{"compound": "α-cristobalite SiO2(101) with 4.9 single silanols per nm²", "system": "etch step (*O)3HfF + HCl(g) → (*O)2HfClF···*OH (HCl adding across the Hf-O back bond; Hf in place of the reacting Si atom), 1.63 nm² cell", "method": "transition-state theory on HSE06-D3(BJ)//r²SCAN+rVV10", "remark": "r2SCAN+rVV10 missed its lab check on barriers", "log₁₀ of the barrier-crossing rate (s⁻¹ per free site) from the gas phase at 250 °C and 1 Torr": 4.0, "log₁₀ of the barrier-crossing rate (s⁻¹ per free site) from the gas phase at 600 °C and 1 Torr": 3.4}
{"compound": "fluorine-passivated Si(100)-2×1 surface with one fluorine atom on each dimer atom", "system": "etch step (*Si)2CF2 + HF(g) → (*Si)CHF2 + *SiF (HF breaking the C-Si back bond; once the site has reacted with 1 F2; C in place of the reacting Si atom), 1.18 nm² cell", "method": "transition-state theory on r²SCAN+rVV10", "remark": "this method missed its lab check on barriers", "log₁₀ of the barrier-crossing rate (s⁻¹ per free site) from the gas phase at 25 °C and 1 Torr": -25.3, "log₁₀ of the barrier-crossing rate (s⁻¹ per free site) from the gas phase at 250 °C and 1 Torr": -13.1, "log₁₀ of the barrier-crossing rate (s⁻¹ per free site) from the gas phase at 600 °C and 1 Torr": -6.6, "log10 of the rate constant in s⁻¹ for reaction from the adsorbed state at 25 °C": -21.1, "log10 of the rate constant in s⁻¹ for reaction from the adsorbed state at 250 °C": -6.7, "log10 of the rate constant in s⁻¹ for reaction from the adsorbed state at 600 °C": 0.9}